r2SCAN on HSE06 geometries run on zinc-blende InP (F-43m), Si on In's site next to a vacancy of In, charge -1, spin 1/2, about C1 symmetry, nucleus: P with 4 In at 2.56 to 2.57 Å, 4.09 Å from the atom with the most spin (remark: the isotropic part lacks core polarization) finished: ³¹P Fermi contact hyperfine constant = 37.4 MHz, ³¹P dipolar HFC A_dip (A∥ = A_iso + 2A_dip) = 16.2 MHz